Compound  Space group  System  Theory  Calculated band gap [eV]
ordered Mg$_{0.75}$Zn$_{0.25}$O  #25  (001) biaxial strain, ε$_∥$ = +3%, ε$_⊥$ = 0  LDA  1.71
MoPd$_2$  #139  in the unit cell of TaPd$_2$  PBEsol  0.00